Simulation summary

[DFT-r2SCAN] CaSe2O5 (Pbca): electron mass (along b) = 1.6 m_e, electron mass (along c) = 1.8 m_e, electron mass (along a) = 2.0 m_e
[DFT-r2SCAN] V3NiP2 (Pmc2_1): states at the Fermi level = 0.62 per eV per atom
[r2SCAN+rVV10] NaIBr (C2/m): nearest neighbours (I–I) = 2.74 Å, nearest neighbours (Na–Br) = 2.96 Å
[DFT-r2SCAN] CaCoIn4 (Pmma): net moment = 0.0 μB per atom
[r2SCAN+rVV10] manganese bismuth selenide (C2/m): bulk over shear modulus = 2.35, longitudinal sound speed = 3.30 km/s, transverse sound speed = 1.72 km/s, mean sound speed = 1.93 km/s, Debye temperature = 192 K, minimum lattice thermal conductivity = 0.42 W/(m K)
[DFT-r2SCAN] Tl6PoO6 (R-3): energy above hull = 34 meV/atom, cohesive energy = 3.21 eV/atom, density = 9.70 g/cm³, formation energy with spin-orbit coupling = -0.650 eV/atom
[r2SCAN+rVV10] Cs6Au3ClF2 (C2/m): electrons per atom (filled shells, F 2p) = 5.8, band centre from the valence band top (filled shells, F 2p) = -3.62 eV
[DFT-r2SCAN] Ba3CaOs2O9 (P-3m1): volume = 14 Å³ per atom